Calculated properties

r2SCAN meta-GGA run on Ti4C3Bi (R-3m) finished: spin polarisation of the current, negative for the minority spin = 0.00 %, lowest plasma frequency of any direction = 1.89 eV, highest plasma frequency of any direction = 4.43 eV, resistivity times mean free path = 16.6 10⁻¹⁶ Ω m², resistivity times mean free path, along the best axis = 12.6 10⁻¹⁶ Ω m², resistivity times mean free path, along the worst axis = 46.8 10⁻¹⁶ Ω m²
r2SCAN meta-GGA run on Sc₅AsS₄ (Immm) finished: spin polarisation of the current, negative for the minority spin = 0.00 %, lowest plasma frequency of any direction = 4.89 eV, highest plasma frequency of any direction = 5.90 eV, resistivity times mean free path = 11.9 10⁻¹⁶ Ω m², resistivity times mean free path, along the best axis = 9.8 10⁻¹⁶ Ω m², resistivity times mean free path, along the worst axis = 13.6 10⁻¹⁶ Ω m²
r2SCAN meta-GGA run on Y₂CoAl₈ (P4/mmm) finished: spin polarisation of the current, negative for the minority spin = 0.00 %, lowest plasma frequency of any direction = 2.74 eV, highest plasma frequency of any direction = 5.16 eV, resistivity times mean free path = 17.7 10⁻¹⁶ Ω m², resistivity times mean free path, along the best axis = 13.8 10⁻¹⁶ Ω m², resistivity times mean free path, along the worst axis = 40.3 10⁻¹⁶ Ω m²
r2SCAN meta-GGA run on Pt₂AuZn₄ (Cmmm) finished: spin polarisation of the current, negative for the minority spin = 0.00 %, lowest plasma frequency of any direction = 3.97 eV, highest plasma frequency of any direction = 7.04 eV, resistivity times mean free path = 14.1 10⁻¹⁶ Ω m², resistivity times mean free path, along the best axis = 9.9 10⁻¹⁶ Ω m², resistivity times mean free path, along the worst axis = 31.0 10⁻¹⁶ Ω m²
r2SCAN meta-GGA run on Sc2RuIn (Fm-3m) finished: spin polarisation of the current, negative for the minority spin = 0.00 %, lowest plasma frequency of any direction = 4.50 eV, highest plasma frequency of any direction = 4.50 eV, resistivity times mean free path = 12.9 10⁻¹⁶ Ω m², resistivity times mean free path, along the best axis = 12.9 10⁻¹⁶ Ω m², resistivity times mean free path, along the worst axis = 12.9 10⁻¹⁶ Ω m²
r2SCAN meta-GGA run on HfZr₂O (Pnna) finished: spin polarisation of the current, negative for the minority spin = 0.00 %, lowest plasma frequency of any direction = 1.46 eV, highest plasma frequency of any direction = 4.29 eV, resistivity times mean free path = 22.8 10⁻¹⁶ Ω m², resistivity times mean free path, along the best axis = 10.6 10⁻¹⁶ Ω m², resistivity times mean free path, along the worst axis = 69.1 10⁻¹⁶ Ω m²
r2SCAN meta-GGA run on YAu3 (Pmmn) finished: spin polarisation of the current, negative for the minority spin = 0.00 %, lowest plasma frequency of any direction = 4.37 eV, highest plasma frequency of any direction = 4.99 eV, resistivity times mean free path = 17.0 10⁻¹⁶ Ω m², resistivity times mean free path, along the best axis = 14.9 10⁻¹⁶ Ω m², resistivity times mean free path, along the worst axis = 20.1 10⁻¹⁶ Ω m²
r2SCAN meta-GGA run on Hf₂MoIr (Fm3̄m) finished: spin polarisation of the current, negative for the minority spin = 0.00 %, lowest plasma frequency of any direction = 5.36 eV, highest plasma frequency of any direction = 5.36 eV, resistivity times mean free path = 9.3 10⁻¹⁶ Ω m², resistivity times mean free path, along the best axis = 9.3 10⁻¹⁶ Ω m², resistivity times mean free path, along the worst axis = 9.3 10⁻¹⁶ Ω m²